First-principles data

tetragonal FeRuCuAl₃ [I4/mmm] by LDA -> density of states N(E) averaged over approximately E_F ± 0.4 eV 0.702 states/eV per atom
hexagonal W₅TiN₆ [P-6m2] by PBEsol -> density of states N(E) averaged over approximately E_F ± 0.4 eV 0.435 states/eV per atom
monoclinic Hf₂ZrIr₆Pt₃ [C2/m], ε_biax = +0.75% in the (001) plane by MS-B86bl -> density of states N(E) averaged over approximately E_F ± 0.4 eV 0.485 states/eV per atom, E_strained − E_unstrained 3.345 meV/atom, average in-plane stress (σ_xx + σ_yy)/2 (tensile > 0) 4.645 GPa
orthorhombic MgNi₂Sb [Immm] by HSE06 -> density of states N(E) averaged over approximately E_F ± 0.4 eV 0.293 states/eV per atom
CsCl-type LaIn [Pm-3m] by HSE06 -> density of states N(E) averaged over approximately E_F ± 0.4 eV 0.424 states/eV per atom
orthorhombic GeSe [Cmc2₁] by r2SCAN+D3(BJ) -> density of states N(E) averaged over approximately E_F ± 0.4 eV 0.082 states/eV per atom, largest normal-mode wavenumber at the simulation cell's Brillouin-zone center 324.5 cm⁻¹
tetragonal Dy₂Pt₂BiSb [P-4m2] by HSE06 -> density of states N(E) averaged over approximately E_F ± 0.4 eV 0.510 states/eV per atom, spin polarization around the Fermi energy -79.91 %, highest spin magnetic moment among all atomic sites 5.043 Bohr magnetons
tetragonal Zr₂Ge [I4/mcm] by optB86b-vdW -> density of states N(E) averaged over approximately E_F ± 0.4 eV 0.567 states/eV per atom
Pb3Ge5 [Pmm2] by optB88-vdW -> density of states N(E) averaged over approximately E_F ± 0.4 eV 0.221 states/eV per atom
TiRu2RhAl2 [P2/m] by HSE06 -> density of states N(E) averaged over approximately E_F ± 0.4 eV 0.263 states/eV per atom
NiSe [Fm-3m] by BLYP -> density of states N(E) averaged over approximately E_F ± 0.4 eV 0.875 states/eV per atom, largest normal-mode wavenumber at the simulation cell's Brillouin-zone center 154.1 cm⁻¹
Ba2NiPt2 [P-3m1] by HSE06 -> density of states N(E) averaged over approximately E_F ± 0.4 eV 0.600 states/eV per atom, polycrystalline shear modulus in the Voigt-Reuss-Hill approximation 12.57 GPa, Hill-averaged Young's modulus 32.68 GPa, second-order elastic constant C11 98.30 GPa, second-order elastic constant C12 25.61 GPa, second-order elastic constant C13 4.67 GPa
tetragonal AgCuSb [P4/nmm] by PBEsol -> density of states N(E) averaged over approximately E_F ± 0.4 eV 0.300 states/eV per atom
monoclinic Ni₂InF₈ [C2/m], using the Pd₂InF₈ cell parameters by rVV10 -> density of states N(E) averaged over approximately E_F ± 0.4 eV 0.337 states/eV per atom, spin polarization around the Fermi energy 37.50 %, highest spin magnetic moment among all atomic sites 1.234 Bohr magnetons
SnZr3STe7 [P3m1], -3.6% biaxial strain in the (0001) plane by optB88-vdW -> density of states N(E) averaged over approximately E_F ± 0.4 eV 0.396 states/eV per atom
orthorhombic IrSiGe [Pmn2₁] by LDA -> density of states N(E) averaged over approximately E_F ± 0.4 eV 0.373 states/eV per atom, largest normal-mode wavenumber at the simulation cell's Brillouin-zone center 447.9 cm⁻¹
tetragonal FeCoSi₄ [I422] by WC -> density of states N(E) averaged over approximately E_F ± 0.4 eV 0.564 states/eV per atom
GdAg2Si2 [I4/mmm] by r2SCAN -> density of states N(E) averaged over approximately E_F ± 0.4 eV 0.233 states/eV per atom, largest normal-mode wavenumber at the simulation cell's Brillouin-zone center 471.6 cm⁻¹, highest spin magnetic moment among all atomic sites 7.115 Bohr magnetons
WTlOI3Br [Cm] by rVV10 -> density of states N(E) averaged over approximately E_F ± 0.4 eV 0.555 states/eV per atom, polycrystalline shear modulus in the Voigt-Reuss-Hill approximation 18.10 GPa, Hill-averaged Young's modulus 45.52 GPa, largest normal-mode wavenumber at the simulation cell's Brillouin-zone center 429.0 cm⁻¹, ΔH_mix relative to WTlOBr₄ (C2/m) and WTlOI₄ (C2/m) 0.718 meV/atom, isotropic Poisson ratio (VRH) 0.258
Heusler TiFe2Sn [Fm-3m] by PBEsol -> density of states N(E) averaged over approximately E_F ± 0.4 eV 0.516 states/eV per atom
monoclinic LuScIn₄S₈ [C2/m], ε_biax = -2% in the (010) plane by PBEsol -> density of states N(E) averaged over approximately E_F ± 0.4 eV 0.379 states/eV per atom, E_strained − E_unstrained 4.124 meV/atom, average in-plane stress (σ_xx + σ_yy)/2 (tensile > 0) -1.335 GPa
tetragonal V₂SiO₅ [I4₁/amd], ε_[001] = -3%, uniaxial by PBEsol -> density of states N(E) averaged over approximately E_F ± 0.4 eV 0.593 states/eV per atom, spin polarization around the Fermi energy 78.42 %, highest spin magnetic moment among all atomic sites 1.432 Bohr magnetons, E_strained − E_unstrained 5.321 meV/atom, axial stress under uniaxial loading (tensile positive) -5.093 GPa
monoclinic ZrPtSe₂Te₂ [C2/m] by HSE12 -> density of states N(E) averaged over approximately E_F ± 0.4 eV 0.132 states/eV per atom
cubic ordered Hf₀.₅Ti₀.₅Ni₂ [F-43m] by HSE12s -> density of states N(E) averaged over approximately E_F ± 0.4 eV 0.641 states/eV per atom